Computed values

Compound & System & Method & Remark & Result \\
\hline
W(110) (clean surface) & reaction Hf(NMe2)4 → C8H23HfN4* + H* (by C-H scission; Hf(NMe2)4 = tetrakis(dimethylamido)hafnium) at a full inhibitor layer of benzenethiol (bound by PhSH → C6H5* + S* + ½ H2; 2.0 per nm²), less one molecule per cell,, cell footprint 1.48 nm², gas pressure set to 10 Pa & transition-state theory on rev-vdW-DF2//r²SCAN+rVV10 & not checked against measurements; with estimated vibrations & Arrhenius activation energy of the surface reaction starting from the adsorbed state at 250 °C 0.50 eV; log10[k(250 °C)/s⁻¹] for the adsorbed precursor state reacting 8.2; log10 of the backward rate constant (s⁻¹) at 250 °C 3.0; log10 of the reaction probability at 250 °C -1.9 \\
a-Al2O3 with chemisorbed Ru(CO)3(tmm·H) (OH: 7.2 nm⁻², bound through O, formed from Ru(tmm)(CO)3 + O-H*) & reaction Ru(CO)3(tmm·H)* + H2 → Ru(CO)2(tmm·H)(H2)* + CO, cell footprint 1.11 nm², gas pressure set to 10 Pa & transition-state theory on ωB97M-V//r²SCAN+rVV10 & not checked against measurements; a higher saddle may lie on the way; a lower path may exist; one patch of a glass that a learned potential made; the ligand could probably leave far faster unaided; the precursor's own reaction is doubtful; the saddle covers only part of the step; the saddle may be that of another motion; the slab has a lower form; with estimated vibrations & Arrhenius activation energy of the surface reaction starting from the adsorbed state at 250 °C 1.25 eV; log10[k(250 °C)/s⁻¹] for the adsorbed precursor state reacting 2.3; log10 of the backward rate constant (s⁻¹) at 250 °C 8.5; log10 of the reaction probability at 250 °C -10.4 \\
Cu(111) (clean surface) & reaction [C4H9S]* + MoCl5 → Cl* + [C4H9S]MoCl4 at a full inhibitor layer of butanethiol (bound by BuSH → C4H9S* + ½ H2; 6.1 per nm²), cell footprint 1.48 nm², gas pressure set to 10 Pa & transition-state theory on rev-vdW-DF2//r²SCAN+rVV10 & not checked against measurements; a higher saddle may lie on the way; an inhibitor lifts off the surface, over an unknown barrier; from a constrained structure, not a true saddle; includes a rearrangement of the surface; the adsorbed precursor is ionized, so this holds only at about one per cell; the top may be a constrained point on the way into the layer; with estimated vibrations & Arrhenius activation energy of the surface reaction starting from the adsorbed state at 400 °C 2.60 eV; log10[k(400 °C)/s⁻¹] for the adsorbed precursor state reacting -7.1 \\
a-Si3N4 slab terminated by NH2 (4.3 nm⁻²) and NH (4.3 nm⁻²) & reaction N-H* + Ru(cymene)(chd) → N-Ru(cymene)(chd·H)* (Ru(cymene)(chd) = (1,3-cyclohexadiene)(p-cymene)ruthenium) at a full inhibitor layer of acetic acid (bound by AcOH + NH2* → C2H3O2* + NH3; 4.3 per nm²), cell footprint 1.16 nm², gas pressure set to 10 Pa & transition-state theory on r²SCAN+rVV10 & not checked against measurements; a spectator ligand has slipped on or left its metal; its edge-sharing tetrahedra may be unusually reactive; one patch of a glass that a learned potential made; the slab has a lower form; with estimated vibrations & Arrhenius activation energy of the surface reaction starting from the adsorbed state at 250 °C 2.86 eV; log10(ν / s⁻¹) of the reaction out of the adsorbed state at 250 °C 14.2; log10[k(250 °C)/s⁻¹] for the adsorbed precursor state reacting -13.3; log10 of the backward rate constant (s⁻¹) at 250 °C 5.2; lg(r_f / s⁻¹) per site, reverse reaction excluded, T = 250 °C -20.0 \\
Ru(0001) (clean surface) & reaction NMe3 → C3H8N* + H* (by C-H scission; NMe3 = trimethylamine), cell footprint 1.01 nm², gas pressure set to 10 Pa & transition-state theory on rev-vdW-DF2//r²SCAN+rVV10 & this method missed its lab check on sticking probabilities & Arrhenius activation energy of the surface reaction starting from the adsorbed state at 250 °C 0.52 eV; log10[k(250 °C)/s⁻¹] for the adsorbed precursor state reacting 7.9; log10 of the backward rate constant (s⁻¹) at 250 °C 3.7; log10 of the reaction probability at 250 °C 0.0 \\
methyl-terminated amorphous SiO2 with residual OH (2.8 Si-CH3 and 1.4 OH per nm²), a model of SiOCH & reaction OctSH → C8H17S* + H* (by S-H scission, opening one of the surface's Si-O bonds; OctSH = 1-octanethiol), cell footprint 2.90 nm², gas pressure set to 10 Pa & transition-state theory on optB88-vdW//r²SCAN+rVV10 & r2SCAN+rVV10 missed its lab check on sticking probabilities; one patch of a glass that a learned potential made; the slab may have a lower form & Arrhenius activation energy of the surface reaction starting from the adsorbed state at 250 °C 1.41 eV; log10[k(250 °C)/s⁻¹] for the adsorbed precursor state reacting -1.2; log10 of the backward rate constant (s⁻¹) at 250 °C 4.4; lg(r_f / s⁻¹) per site, reverse reaction excluded, T = 250 °C -5.8 \\
chlorinated monoclinic HfO2(-111), with 2.3 terminal Cl and 6.9 bridging Cl per nm² & reaction Cl* + SiMe3(NMe2) → NMe2* + SiMe3Cl (SiMe3(NMe2) = (dimethylamino)trimethylsilane), 1.31 nm² cell, gas at 10 Pa & transition-state theory on HSE06-D3(BJ)//r²SCAN+rVV10 & r2SCAN+rVV10 missed its lab check on sticking probabilities; includes the strain of a crowded layer & Arrhenius activation energy of the surface reaction starting from the adsorbed state at 250 °C 3.13 eV; log10[k(250 °C)/s⁻¹] for the adsorbed precursor state reacting -20.4; log10 of the backward rate constant (s⁻¹) at 250 °C -13.6; log10 of the reaction probability at 250 °C -32.6 \\
bare TiN(100) & reaction Ru(EtCp)2 → C14H17Ru* + H* (by C-H scission, on the surface's metal atoms; Ru(EtCp)2 = bis(ethylcyclopentadienyl)ruthenium) at a full inhibitor layer of butanethiol (bound by BuSH → C4H9S* + ½ H2; 5.6 per nm²), less one molecule per cell,, 1.78 nm² cell, gas at 10 Pa & transition-state theory on rev-vdW-DF2//r²SCAN+rVV10 & not checked against measurements; from a constrained structure, not a true saddle; the inhibitors move aside, over an unknown barrier; the reference layer relaxed to a lower form; with estimated vibrations & Arrhenius activation energy of the surface reaction starting from the adsorbed state at 250 °C 2.91 eV; log10[k(250 °C)/s⁻¹] for the adsorbed precursor state reacting -14.6; log10 of the reaction probability at 250 °C -28.5 \\